Computed values

Compound	System	Functional	Remark	ε∞ (E ⊥ c)	High-frequency dielectric constant parallel to the c axis
wurtzite GaN with Li on 4.17% of the cation sites and Ta on 4.17% of the cation sites	stress-free, one quasi-random Ga44Li2Ta2N48 cell	GGA-PBEsol	the same calculation in r2SCAN+rVV10 missed its lab check	5.99	6.23